DFT results

Q: What does hybrid DFT (HSE06) give for B replacing Hf (B_Hf) in m-hafnia (overall spin moment 1 μB when the defect charge is 0, 0 μB when it is -1) (remark: it has rearranged away from the named sites; such barriers missed their lab check, and real ones can be far lower)?
A: The electron capture barrier E_b (classical, CCD, initial charge state q = 0) is 1.49 eV.